Computed values

Formula  Symmetry  System  Functional  Remark  Isotropic ⁷³Ge hyperfine constant [MHz]  ⁷³Ge dipolar hyperfine constant T (A∥ = a_iso + 2T) [MHz]
diamond cubic Si  Fd-3m  Au on Si's site next to Ge on Si's site, charge 0, spin 3/2, about C3v symmetry, nucleus: Ge with 3 Si at 2.38 Å and 1 Au at 2.52 Å, part of the defect, 2.52 Å from the atom with the most spin  r2SCAN on HSE06 geometries  the ground state is unsure; the isotropic part lacks core polarization  -14.6  -4.87
Ge  -  interstitial C, at the measured lattice, charge +1, spin 1/2, about C2v symmetry, nucleus: Ge with 1 C at 1.86 Å and 2 Ge at 2.39 Å, 1.86 Å from the atom with the most spin  r2SCAN on HSE06 geometries  the isotropic part lacks core polarization  11.1  0.47
argutite (GeO₂)  -  Cd substitutional on Ge, charge -1, spin 1/2, about D2h symmetry, nucleus: Ge with 6 O at 1.85 to 1.91 Å, 3.45 Å from the atom with the most spin, mean of 4 alike  HSE06  the isotropic part lacks core polarization  3.99  -0.13
zinc-blende SiGe  F4̄3m, #216  Hg substitutional on Si, an ordered alloy, charge -1, spin 1/2, about Cs symmetry, nucleus: Ge with 3 Si at 2.36 to 2.39 Å and 1 Hg at 2.51 Å, 4.1 Å from the atom with the most spin, mean of 2 alike  r2SCAN on HSE06 geometries  sensitive to the k-mesh; the isotropic part lacks core polarization  -3.71  -2.09
hexagonal La₂O₃  -  complex formed by a Ge substitutional on La and a Si substitutional on La, charge -1, spin 1/2, about C1 symmetry, nucleus: Ge with 2 O at 1.91 to 1.95 Å, part of the defect and with the most spin  PBEsol on HSE06 geometries  this charge is never the stable one; the isotropic part lacks core polarization  21.3  -23.6
m-ZrO₂  -  complex formed by a Ge substitutional on Zr and a Nb substitutional on Zr, charge 0, spin 1/2, about C1 symmetry, nucleus: Ge with 3 O at 1.84 to 1.86 Å, part of the defect and with the most spin  PBEsol on HSE06 geometries  this charge is never the stable one; the isotropic part lacks core polarization  -925  -12.8
wurtzite AlN  P63mc  Ge on Al's site next to a vacancy of N, charge -3, spin 1/2, about Cs symmetry, nucleus: Ge with 3 Al at 2.34 to 2.37 Å, part of the defect and with the most spin  PBEsol on HSE06 geometries  the isotropic part lacks core polarization  -337  -14.5